Computed values

[r²SCAN] BaLa2MnS5 in I4/mcm, (112) surface, ending in half a plane of Mn2S2 over S: surface energy = 0.65 J m⁻²
[r²SCAN] SrCu2O3(101) in Cmmm, terminated by SrCu2O3 over SrCu2O3: surface energy = 0.93 J m⁻²
[r²SCAN] TlCuHfS3(010) in Cmcm, terminated by Tl over 2 S: surface energy = 0.24 J m⁻²
[r²SCAN] Sr4(CN2)N2(100) in Pnma, terminated by Sr over N, N and Sr (remark: The ionisation energy lies outside the usual range, so it may be wrong): surface energy = 0.74 J m⁻²
[r²SCAN] RbSbBrF3 in P-1, (001) surface, ending in Br over Sb: surface energy = 0.16 J m⁻²
[r²SCAN] TiGe2O6(11-1) in C2/c, terminated by O over Ge: surface energy = 0.88 J m⁻²
[r²SCAN] Ca4(CN2)N2 in Pnma, (102) surface, ending in N (out of CaN2) over C (out of CaC), Ca (out of CaC), CaN, CaCN2, CaN (out of CaN2) and N: surface energy = 0.89 J m⁻²
[r²SCAN] RbAu5(10-10) in P6/mmm, terminated by a half-occupied layer of RbAu over Au: surface energy = 0.71 J m⁻²